Calculated properties

Calculations on V4PdPt (P2/m) with PET-OMat-S (machine-learned potential) yield a highest zone-centre vibration of the computed cell of 309.1 cm⁻¹. Calculations on tantalum pentoxide (Cmmm) (shear strain of +3% between the [001] and [100] directions) with DFT (PBEsol) yield an energy relative to the unstrained cell of 2.433 meV/atom and a shear stress of 1.875 GPa.